Computed values

Within r2SCAN+rVV10, Pm-3m Pd3Sn(100) on I4/mcm Zr2Ni(101), fit 2 is found to have a work of interfacial separation of 4.31 J m⁻², a minimum distance across the interface d_min of 2.46 Å and a work function of Pd₃Sn minus that of Zr₂Ni of 1.42 eV.
Within r2SCAN+rVV10, cubic TiN(100) with a cubic ScNi₂(100) overlayer is found to have a work of interfacial separation of 2.45 J m⁻², a minimum distance across the interface d_min of 1.89 Å and a work function of ScNi₂ minus that of TiN of 1.51 eV.
orthorhombic Sr₃SiO(010) with a tetragonal ZrO₂(001) overlayer was studied in r2SCAN+rVV10, where its work of interfacial separation equals 1.18 J m⁻², its minimum distance across the interface d_min equals 1.99 Å and its interfacial dipole equals 1.33 eV.
rhombohedral Ba₂NF(0001) with a tetragonal TiAl(110) overlayer, fit 2 was studied in r2SCAN+rVV10 (remark: this method failed a lab check: work of separation), where its work of interfacial separation equals 1.21 J m⁻².
R-3m AgScO2(0001) on Fdd2 PtF4(110) was studied in r2SCAN+rVV10, where its work of interfacial separation equals 1.42 J m⁻², its minimum distance across the interface d_min equals 2.27 Å and its interfacial dipole equals -3.55 eV.
tetragonal CuGaSe₂(110) with a cubic SrF₂(110) overlayer was studied in r2SCAN+rVV10, where its work of interfacial separation equals 0.649 J m⁻², its minimum distance across the interface d_min equals 1.90 Å and its interfacial dipole equals -2.14 eV.
cubic Mg₂Si(111) with a cubic K(110) overlayer was studied in r2SCAN+rVV10 (remark: this method failed a lab check: work of separation), where its work of interfacial separation equals 0.342 J m⁻².
cubic Mo₃Si(111) with a tetragonal Sn(101) overlayer was studied in r2SCAN+rVV10, where its work of interfacial separation equals 3.15 J m⁻², its minimum distance across the interface d_min equals 2.74 Å and its work function of Sn minus that of Mo₃Si equals 0.104 eV.
tetragonal ZrSiSe(001) with a tetragonal MoO₂(100) overlayer was studied in r2SCAN+rVV10, where its work of interfacial separation equals 0.288 J m⁻², its minimum distance across the interface d_min equals 2.93 Å and its work function of MoO₂ minus that of ZrSiSe equals 1.40 eV.
Within r2SCAN+rVV10, orthorhombic ZrO₂(110) with a cubic Nb₃Ge(110) overlayer, fit 2 (remark: this method failed a lab check: work of separation) is found to have a work of interfacial separation of 2.39 J m⁻².
tetragonal BaTiO₃(210) with a cubic PtSn₂(111) overlayer was studied in r2SCAN+rVV10 (remark: this method failed a lab check: work of separation), where its work of interfacial separation equals 0.880 J m⁻².
Fe(110) on top of MoC(101̄0) was studied in r2SCAN+rVV10, where its work of separation (WoS) equals 5.69 J m⁻², its work of adhesion (limited to the metal's work of cohesion) equals 5.68 J m⁻², its θ_c equals 0 deg and its interfacial separation equals 1.60 Å.
tetragonal AlGaAs₂(112) [zincblende (110)] with an orthorhombic LaFeO₃(100) overlayer was studied in r2SCAN+rVV10, where its work of interfacial separation equals 1.65 J m⁻², its minimum distance across the interface d_min equals 1.80 Å and its interfacial dipole equals -1.64 eV.
Within r2SCAN+rVV10, Ce(001) on top of Ti₂N(111) is found to have a work of separation (WoS) of 2.32 J m⁻², a work of adhesion (limited to the metal's work of cohesion) of 2.32 J m⁻², a θ_c of 54.1 deg and an interfacial separation of 2.45 Å.
Within r2SCAN+rVV10, P63/mmc Ru(10-11) on P21/c ZrO2(110) (remark: this method failed a lab check: work of separation) is found to have a work of interfacial separation of 1.92 J m⁻².
tetragonal HfSiO₄(101) with a cubic ZrN(100) overlayer, fit 2 was studied in r2SCAN+rVV10 (remark: this method failed a lab check: work of separation), where its work of interfacial separation equals 1.72 J m⁻².